Computed values

1. K2TlInCl8 (space group I-4): DFT (r2SCAN) V/N 30 Å^3/atom